Simulation summary

Calculations on ordered Mg₀.₂Cd₀.₈O (Cm) (at 10 GPa) with DFT-LDA (remark: doubtful: the gap is so narrow that the bands may be crossed or inverted) yield a theoretical min. direct gap of 0.092 eV.
With HSE06 hybrid DFT, we obtain for HfSiC₂ (P6₃mc) a theoretical min. direct gap of 1.835 eV.
Calculations on YGaAlN₃ (Cm) (+1.5% uniaxial strain along [100]) with HSE06@PBE yield a theoretical min. direct gap of 3.792 eV.
With DFT (PBE), we obtain for GaAlS₃ (Cc) (-0.75% biaxial strain in the (001) plane) a theoretical min. direct gap of 2.347 eV.